GGA-PBEsol run on Ga3P2As in R3 finished: theoretical max. energy gap near E_F = 1.013 eV, theoretical highest occupied to lowest unoccupied eigenvalue gap = 1.013 eV
HSE run on Ba2Sr2Ca3(010) in P-1, 17.0 Å thick finished: N(E) within ~0.2 eV of E_F = 1.137 states/eV per atom
HSE run on Nb3W3Mo2 in Immm finished: theoretical energy band gap = 0.0 eV
rMS-RPBEl run on Ca2MgPt4Al3 in P-4m2 finished: N(E) within ~0.4 eV of E_F = 0.425 states/eV per atom
SCAN run on Ti6HfCN6 in R3m finished: N(E) within ~0.4 eV of E_F = 0.378 states/eV per atom
TM run on ThTlAuS3 in Cmcm finished: harmonic mean of the directional hole effective masses = 0.809 mₑ, median energy of optical excitations = 4.534 eV
r2SCAN+D3(BJ) run on SrAl2Te4 in Cccm, neutral Al-on-Te antisite defect (site 2 of 2), 28-atom supercell, referenced to the pure elements finished: E_f = 4.2 eV
r²SCAN run on Sr2InSn in P21/m finished: cell volume per atom = 36 Å³ per atom
vdW-DF-C09 run on Ti2TaRh3 in P4/mmm, (110) surface, 8.2 Å film finished: theoretical energy band gap = 0.0 eV
GGA-PBEsol run on Co2Pt2Ni3 in C2/m finished: formation energy = -0.1 eV atom⁻¹
SOGGA run on YNi2Ge in P63/mmc, (10-10) surface, 10.5 Å film finished: theoretical energy band gap = 0.0 eV
HSE run on MgTe2 in Pnnm, (010) surface, 7.0 Å film finished: conduction band minimum below the vacuum level = 3.8 eV
r²SCAN run on La2Pd6BSn in C2/m, neutral Sn interstitial, 30-atom cell finished: maximum atomic displacement in the host lattice = 1.405 Å
DFT-LDA run on SrCeI4 in C2/c finished: N(E) within ~0.4 eV of E_F = 1.499 states/eV per atom, electron spin polarization in an energy window around E_F = 84.01 %, maximum atom-resolved spin moment = 1.255 Bohr magnetons
GAM run on MgNiP2O7 in C2 finished: maximum atom-resolved spin moment = 1.615 Bohr magnetons
PET-OMat-S (machine-learned potential) run on GeSi2 in Pm, neutral Si vacancy (site 1 of 8), supercell of 24 atoms, under silicon-rich conditions finished: E_f = 3.3 eV